[derived from a search for surface states (r2SCAN)] ordered ZnTe0.5S0.5 (Cm, #8) (remark: may differ on a face or cut of like energy): share of the crystal's semilocal gap that the face keeps = 100 %
[r2SCAN+rVV10, against HSE06's band edges] Li3AgZn2In2Al2S10 (P1), P on S's site: defect's donor level, below the conduction-band bottom = 1.94 eV, dopant acceptor level above the valence-band top = 1.51 eV, defect's deepest level, from the nearer band edge = 1.30 eV